DFT results

gaseous PH2(NEtMe), name: (ethylmethylamino)phosphine
functional: binary-encounter-Bethe (BEB) theory on Hartree-Fock orbitals with an ωB97M-V threshold
remark: not checked against measurements
total cross section for ionization by electron impact at 10 eV: 0.297 Å²
total cross section for ionization by electron impact at 12 eV: 0.978 Å²
total cross section for ionization by electron impact at 15 eV: 2.21 Å²
total cross section for ionization by electron impact at 20 eV: 5.31 Å²
total cross section for ionization by electron impact at 30 eV: 9.98 Å²
total cross section for ionization by electron impact at 50 eV: 13.8 Å²

gaseous Htriaz, name: 1,3-diisopropyltriazene
functional: binary-encounter-Bethe (BEB) theory on Hartree-Fock orbitals with an ωB97M-V threshold
remark: not checked against measurements
total cross section for ionization by electron impact at 10 eV: 0.212 Å²
total cross section for ionization by electron impact at 12 eV: 0.655 Å²
total cross section for ionization by electron impact at 15 eV: 2.02 Å²
total cross section for ionization by electron impact at 20 eV: 6.34 Å²
total cross section for ionization by electron impact at 30 eV: 13.3 Å²
total cross section for ionization by electron impact at 50 eV: 19.5 Å²